At the r²SCAN level, tetragonal ScHf2Sn2 (space group P4/mbm) shows a total DOS at the Fermi energy calculated with SOC of 0.77 per eV per atom.